Simulation summary

Formula & Symmetry & System & Method & Remark & Result \\
\hline
Cd4Se2STe & Pm & - & Stillinger-Weber (force field) & - & V/N 28.4 A^3/atom \\
rhombohedral Hf$_{3}$MoC$_{4}$ & R$\bar{3}$m, rhombohedral & V$_{C}^{0}$ (next to 3 Hf and 3 Mo), 32-atom cell, from the pure elements & DFT-PBE & doubtful: it includes the strain energy of another functional's geometry & E$_{f}$ 0.24 eV \\
orthorhombic WMoGeSi$_{3}$ & Amm2, orthorhombic & - & DFT-PBEsol & - & V/N 13.7 A^3/atom \\
trigonal GaAlN$_{2}$ (11$\bar{2}$0) & P3m1, trigonal & 6.3 Å film & RPBE & - & electron affinity 3.35 eV \\
orthorhombic W$_{3}$MoSe$_{4}$Te$_{4}$ & Pmm2, orthorhombic & - & r²SCAN0 & - & calculated largest eigenvalue gap in the neighborhood of the Fermi level 1.917 eV; calculated occupied-unoccupied gap 1.917 eV \\
trigonal Zn$_{2}$SSe & P3m1, trigonal & S$_{Zn}^{0}$ (site 5 of 6), 36-atom cell & HSE06@PBE & - & calculated largest eigenvalue gap in the neighborhood of the Fermi level 1.656 eV; calculated occupied-unoccupied gap 1.656 eV \\
tetragonal LaIrSi$_{3}$ (100) & I4mm, tetragonal & 4.3 Å film & DFT-PBEsol & - & work function 4.19 eV \\
orthorhombic Sn$_{2}$SSe & Pmc2$_{1}$, orthorhombic & atomically thin sheet, 2 layers & rev-vdW-DF2 & doubtful & electron affinity 3.72 eV \\
tetragonal ZrGeO$_{4}$ (zirconium germanate) & I$\bar{4}$m2, tetragonal & (100)-oriented surface, 7.6 Å film & DFT-PBEsol & - & mean nearest-neighbour distance 1.876 Å; film thickness (nucleus to nucleus) 6.190 Å; shortest interatomic distance 1.770 Å \\
orthorhombic Ni$_{3}$Fe (100) & Pmmn, orthorhombic & 6.0 Å film & PW91 & - & magnetic moment per atom 1.22 μB/atom \\
rutile GeO2 & P42/mnm & (101) surface, 9.7 Å film & DFT-PBEsol & - & surface formation energy 1.63 J m⁻² \\
PtSSe & - & Pt$_{S}^{0}$ in a sheet, 36-atom cell, from the pure elements & PET-OMat-S (machine-learned potential) & - & E$_{f}$ 2.06 eV \\